We ran rVV10 on Mo₃SSe₄Te (Cm) (-2.4% isotropic strain within the (100) plane) and found that its lowest zone-centre optic mode frequency (negative when imaginary) is 80.96 cm⁻¹.
We ran DFT-PBEsol on YZr₂N₃ (P3̄m1) and found that its formation enthalpy is -1.9 eV/atom.
When KTlI₂ (R3m) is calculated with SG4, the calculated lowest direct bandgap is 2.765 eV.
We ran HISS on Ga4Al3N7 (R3m) and found that its m_e* is 0.30 m0.
We ran DFT-PBEsol on Yb₄Ag₃PtSb₄ (P4̄3m) and found that its bulk modulus K is 70 GPa.
We ran MACE-MPA-0 (machine-learned potential) on Sc₂TiSnO₇ (Cm) and found that its lowest zone-centre optic mode frequency (negative when imaginary) is 86.47 cm⁻¹.
We ran MACE-MPA-0 (machine-learned potential) on ScTiPtGa (P4mm) and found that its lowest zone-centre optic mode frequency (negative when imaginary) is 83.28 cm⁻¹.
When Rh2Cu3 (I4/mmm) (at 16 GPa) is calculated with DFT-HSE06 (remark: doubtful), the magnetic moment per atom is 0.4 μB/atom.